Computed values

Compound, Space group, Functional, Remark, Result
orthorhombic rubidium gold sulfide (RbAuS₂), No. 47, PBEsol, -, harmonic average of the effective mass of holes over crystal directions 0.764 m_e; VRH shear modulus G 10.69 GPa; polycrystalline Young's modulus (Hill) 28.35 GPa; Hill-averaged Poisson ratio 0.326; longitudinal sound velocity vl (polycrystalline) 2.817 km s⁻¹
orthorhombic magnesium mercury telluride (MgHg₂Te₃), No. 36, PBEsol, -, harmonic average of the effective mass of holes over crystal directions 0.108 m_e; VRH shear modulus G 12.47 GPa; polycrystalline Young's modulus (Hill) 33.82 GPa; Hill-averaged Poisson ratio 0.356; longitudinal sound velocity vl (polycrystalline) 2.920 km s⁻¹
tetragonal TiPb₂SiO₆, No. 123, r2SCAN, -, harmonic average of the effective mass of holes over crystal directions 0.421 m_e
monoclinic LuAc₃O₄Se₂, No. 8, r2SCAN, -, harmonic average of the effective mass of holes over crystal directions 1.134 m_e; highest Gamma-point phonon wavenumber of the calculated cell 465.8 cm-1; mixing enthalpy with respect to P3̄m1 Ac₂O₂Se and P3̄m1 Lu₂O₂Se 65.85 meV atom⁻¹
BiPTe2I2, Pm, r2SCAN, -, harmonic average of the effective mass of holes over crystal directions 1.269 m_e
monoclinic VH₄O₂BrCl, No. 8, PBEsol+SOC, not the ground state, harmonic average of the effective mass of holes over crystal directions 3.378 m_e; largest local spin magnetic moment μ_spin 2.607 Bohr magnetons; magnitude of the largest atomic orbital magnetic moment 0.024 Bohr magnetons
CdMgSSe, Pm, SCAN+rVV10, -, harmonic average of the effective mass of holes over crystal directions 0.494 m_e
NaLi2TaO4, C2/m, PBEsol, doubtful, harmonic average of the effective mass of holes over crystal directions 1.207 m_e
monoclinic ZnMgK₂STe₂, No. 8, r2SCAN, doubtful, harmonic average of the effective mass of holes over crystal directions 0.578 m_e
monoclinic calcium gallium arsenide (Ca₃Ga₂As₄), No. 15, PBEsol, -, harmonic average of the effective mass of holes over crystal directions 0.182 m_e; VRH shear modulus G 29.36 GPa; polycrystalline Young's modulus (Hill) 73.99 GPa; highest Gamma-point phonon wavenumber of the calculated cell 262.7 cm-1; Hill-averaged Poisson ratio 0.260; longitudinal sound velocity vl (polycrystalline) 4.558 km s⁻¹
trigonal Al₆NP₅, No. 156, PBEsol, -, harmonic average of the effective mass of holes over crystal directions 0.382 m_e; VRH shear modulus G 40.93 GPa; polycrystalline Young's modulus (Hill) 107.2 GPa; elastic constant C11 144.5 GPa; elastic constant C12 72.42 GPa
monoclinic cesium potassium thallium iodide (Cs₂KTl₃I₆), No. 8, PBEsol, -, harmonic average of the effective mass of holes over crystal directions 1.702 m_e; VRH shear modulus G 5.11 GPa; polycrystalline Young's modulus (Hill) 13.60 GPa; highest Gamma-point phonon wavenumber of the calculated cell 96.91 cm-1; mixing enthalpy with respect to R3m KTlI₂ and R3m CsTlI₂ 3.034 meV atom⁻¹; Hill-averaged Poisson ratio 0.332
rhombohedral MgPO₃, No. 148, PBEsol, -, harmonic average of the effective mass of holes over crystal directions 2.539 m_e; VRH shear modulus G 89.62 GPa; polycrystalline Young's modulus (Hill) 231.8 GPa; elastic constant C11 327.8 GPa; elastic constant C12 150.1 GPa
Ba4SrO5, I4/m, r2SCAN, -, harmonic average of the effective mass of holes over crystal directions 0.998 m_e
monoclinic PBiO₅, No. 15, PBEsol, -, harmonic average of the effective mass of holes over crystal directions 2.337 m_e; VRH shear modulus G 31.24 GPa; polycrystalline Young's modulus (Hill) 79.84 GPa; Hill-averaged Poisson ratio 0.278; longitudinal sound velocity vl (polycrystalline) 4.305 km s⁻¹
orthorhombic yttrium scandium indium nitride (Y₂ScInN₄), No. 65, rVV10, -, harmonic average of the effective mass of holes over crystal directions 0.371 m_e
orthorhombic aluminum titanium tin oxide (Al₄TiSnO₁₀), No. 38, LDA, doubtful, harmonic average of the effective mass of holes over crystal directions 1.338 m_e
trigonal Sr₃Se₂Te, No. 164, PBEsol, -, harmonic average of the effective mass of holes over crystal directions 0.420 m_e; VRH shear modulus G 26.48 GPa; polycrystalline Young's modulus (Hill) 65.60 GPa; elastic constant C11 74.80 GPa; elastic constant C12 21.41 GPa
hexagonal rubidium barium antimonide (RbBaSb), No. 194, r2SCAN, doubtful: the gap is so narrow that the bands may be inverted, harmonic average of the effective mass of holes over crystal directions 0.201 m_e
monoclinic Mg₆TeS₅, No. 8, LDA, doubtful, harmonic average of the effective mass of holes over crystal directions 0.947 m_e
monoclinic NaK₂H₂F, No. 8, r2SCAN, -, harmonic average of the effective mass of holes over crystal directions 4.212 m_e; highest Gamma-point phonon wavenumber of the calculated cell 912.2 cm-1; mixing enthalpy with respect to P3̄m1 K₃H₂F and P3̄m1 Na₃H₂F 36.80 meV atom⁻¹
Ga3Al4P6As, R3m, r2SCAN, -, harmonic average of the effective mass of holes over crystal directions 0.297 m_e
rhombohedral silver lead cadmium chloride (Ag₂PbCdCl₆), No. 146, r2SCAN, doubtful, harmonic average of the effective mass of holes over crystal directions 1.657 m_e
orthorhombic ordered In₀.₂Al₀.₈Sb, No. 44, AM05, -, harmonic average of the effective mass of holes over crystal directions 0.159 m_e
orthorhombic potassium palladium platinum hydride (K₄PdPtH₄), No. 65, r²SCAN+SOC, doubtful, harmonic average of the effective mass of holes over crystal directions 0.591 m_e
orthorhombic Hg₂Li₂RbCsSe₄, No. 35, HSE06, doubtful, harmonic average of the effective mass of holes over crystal directions 1.333 m_e
orthorhombic ordered In₀.₈Al₀.₂As, No. 44, r2SCAN, -, harmonic average of the effective mass of holes over crystal directions 0.090 m_e
tetragonal YBaTe₂F, No. 123, PBEsol, -, harmonic average of the effective mass of holes over crystal directions 0.346 m_e; VRH shear modulus G 26.86 GPa; polycrystalline Young's modulus (Hill) 68.39 GPa; elastic constant C11 108.3 GPa; elastic constant C12 24.62 GPa
tetragonal Zn₆SeTe₅, No. 115, TASK, -, harmonic average of the effective mass of holes over crystal directions 0.296 m_e
wolframite-type magnesium molybdate, -, PBEsol, doubtful, harmonic average of the effective mass of holes over crystal directions 2.920 m_e
tetragonal indium gallium aluminum nitride (In₂GaAl₂N₅), No. 119, r2SCAN, -, harmonic average of the effective mass of holes over crystal directions 0.407 m_e
orthorhombic HfCdAu₂Se₂Te₂, No. 42, r²SCAN+D3(BJ), -, harmonic average of the effective mass of holes over crystal directions 0.482 m_e